Q: What does r2SCAN meta-GGA give for a Cl dopant on a C site in TaMo3C2N2 (P-6m2) (1/8 substitution)?
A: The substitution energy E_sub is 1.9 eV.

Q: What does MACE-MPA-0 (machine-learned potential) give for substitutional As in Au (Im-3m) (1/32 substitution)?
A: The substitution energy E_sub is 0.6 eV.